DFT results

## Li2MgGe (Fm-3m)
HSE06 results
density: 2.95 g/cm³
energy above competing phases: 80 meV/atom

## Mn2RuRh3Ge2 (P4/nmm)
r²SCAN results
density: 10.12 g/cm³
cohesive energy: 5.13 eV/atom
states at Fermi level: 0.297 per eV per atom

## Cu2ZnO3 (I-4m2)
r²SCAN results
volume: 11.2 Å³ per atom

## Pd2TlSb (P-6m2)
r²SCAN results
density: 10.71 g/cm³
cohesive energy: 3.51 eV/atom
states at Fermi level: 0.49 per eV per atom

## SnP2Se6 (R3)
a fit to the RPA's screening (on r²SCAN's bands) results
inverse range of the screening: 1.20 Å⁻¹

## rocksalt thulium mononitride
PBEsol results
energy to lift an f electron into the empty bands, in the Hubbard-I limit: 4.7 eV

## NbSiSe (P4/nmm)
r²SCAN+rVV10 results
density: 6.00 g/cm³
energy above competing phases: 29 meV/atom
cohesive energy: 5.53 eV/atom
states at Fermi level: 0.38 per eV per atom

## SrMgH4 (Cmc21)
r²SCANh results
formation energy: -0.50 eV per atom